Computed values

According to rev-vdW-DF2, N2H4 adsorbed on Ru(0001) precovered with 0.6 cymene per nm² (1.59 nm² cell, cymene: p-cymene) has a shortest N–Ru bond length between adsorbate and surface of 2.20 Å, a N–H bond length in the adsorbate of 1.03 Å and a N-N bond length of the adsorbed species of 1.47 Å.
At the rev-vdW-DF2 level, Zr(NMe2)4 adsorbed on bare RuAl(110) (coverage 1.00 per nm², intact) shows a shortest bond from adsorbate N to surface Ru of 2.22 Å.
At the r2SCAN+rVV10 level, trimethyl(pyrrolidino)silane adsorbed on bare RuO2(110) (molecularly adsorbed at 0.85 per nm²) (remark: the slab's magnetism is unchecked; the slab's magnetism is probably much exaggerated; at best metastable, as a reacted form is lower in r2SCAN+rVV10) shows a shortest bond from adsorbate N to surface Ru of 2.48 Å, a largest change in Si–N bond distance upon adsorption of 0.104 Å, a largest change in C–N bond distance upon adsorption of 0.056 Å and a largest change in C–H bond distance upon adsorption of -0.025 Å.
According to rev-vdW-DF2, SiI3N(C(CH3)(NCH3))(CH3) adsorbed on Ru/Si-terminated CsCl-type RuSi(110) (remark: a lower, chelated state may have been missed) has a shortest N–Ru bond length between adsorbate and surface of 2.31 Å, a shortest I–Ru bond length between adsorbate and surface of 2.75 Å, a longest C–N bond in the adsorbed species of 1.48 Å, a C-C bond length of the adsorbed species of 1.51 Å, a N–Si bond length in the adsorbate of 1.75 Å and a longest Si–I bond in the adsorbed species of 2.51 Å.